GeIr2O7 in C2221, no. 20 | r2SCAN+rVV10 | cell volume per atom: 11 A^3/atom
BaYGe2 in P21/m | r2SCAN meta-GGA | cell volume per atom: 27 A^3/atom
PtRh2Se5 in P-1 | r2SCAN+rVV10 | heat of formation: -0.4 eV/atom
MnLiSi2B12 in Pnma, no. 62 | r2SCAN meta-GGA | density: 2.91 g/cm³ | formation energy ΔEcp relative to the most competing phases: 104 meV per atom | cohesive energy Ec: 5.62 eV/atom | density of states at the Fermi energy: 0.09 per eV per atom
V4Mn3NdO12 in Im-3, no. 204 | r2SCAN+U fit to orders | magnon bandwidth from energy mapping: 220 meV | Weiss constant from a fit to ordered spin states: 383 K | mean-field estimate of the Curie point from Jij fitted to spin-configuration energies: 478 K | spin wave stiffness coefficient from exchange constants fitted to spin configurations: 117 meV Å²
Li2C2O4·10H2O in C2/m, no. 12 | HSE06 hybrid DFT | calculated energy band gap: 5.4 eV
BaRh2SiS6 in C2/m | r2SCAN meta-GGA | heat of formation: -1.0 eV/atom
VTa2C2 in R-3m, no. 166 | r2SCAN meta-GGA | density: 12.22 g/cm³ | formation energy ΔEcp relative to the most competing phases: 66 meV per atom | cohesive energy Ec: 7.79 eV/atom | density of states at the Fermi energy: 0.32 per eV per atom